Compound, Symmetry, Case, Method, Remark, Result
HSn, P42/mmc, -, SCAN, -, density of states within about 0.2 eV of the Fermi energy 0.279 states/eV per atom; ⟨vF⟩ 12.62 10⁵ m/s
HfTe2, P-3m1, -, LDA (VWN), -, density of states within about 0.2 eV of the Fermi energy 0.312 states/eV per atom; ⟨vF⟩ 5.248 10⁵ m/s
AgIr, Cmmm, on the lattice of IrCu, r²SCAN+rVV10, -, density of states within about 0.2 eV of the Fermi energy 0.891 states/eV per atom; ⟨vF⟩ 4.811 10⁵ m/s
Pt2Se6Ti, P-3m1, "+2.4% uniaxial strain along [1-100], other dimensions held", GFN1-xTB (tight binding), -, "density of states within about 0.2 eV of the Fermi energy 1.042 states/eV per atom; strain energy per atom -1.351 meV per atom; σ (uniaxial, tension positive) 0.099 GPa"
AgAuBiPd, R-3m, at 20 GPa, GGA-PBE, -, density of states within about 0.2 eV of the Fermi energy 0.255 states/eV per atom
AsGa4N2P, Pm, +2.4% biaxial strain in the (010) plane, GGA-PBEsol, -, density of states within about 0.2 eV of the Fermi energy 0.117 states/eV per atom; strain energy per atom 11.04 meV per atom; ⟨σ∥⟩ (tension positive) 4.343 GPa
AgAu4InLa2, R-3m, -, optB86b-vdW, -, density of states within about 0.2 eV of the Fermi energy 0.522 states/eV per atom
Ni2Pt, I4/mmm, -, r²SCAN, -, density of states within about 0.2 eV of the Fermi energy 1.173 states/eV per atom; ⟨vF⟩ 3.410 10⁵ m/s; spin polarization near EF -70.72 %; largest atomic spin magnetic moment 0.883 Bohr magnetons
GeSn6C, Pm, -, GGA-PBEsol, -, density of states within about 0.2 eV of the Fermi energy 0.249 states/eV per atom
ordered GeS0.25Se1.75, -, two-dimensional crystal, GGA-PBE, doubtful, density of states within about 0.2 eV of the Fermi energy 0.204 states/eV per atom
Co7Fe, P4/mmm, -1.5% uniaxial strain along [100], LDA, -, density of states within about 0.2 eV of the Fermi energy 1.265 states/eV per atom; spin polarization near EF -47.48 %; largest atomic spin magnetic moment 2.357 Bohr magnetons
TaWCN, R3m, -, GGA-PBE, -, density of states within about 0.2 eV of the Fermi energy 0.320 states/eV per atom; ⟨vF⟩ 6.748 10⁵ m/s